* Mg7Ga8SiSe12S8 in P3m1: HSE06+D3 formation energy per atom -1.04 eV/atom
* Ga4Sb3Se4 in P312: r2SCAN+D4 calculated band gap Eg 0.74 eV